Ca2Ge4O9 (P-1), element: Ge by DFT (r2SCAN) → mean screening shift of Ge 3d5/2 1.41 eV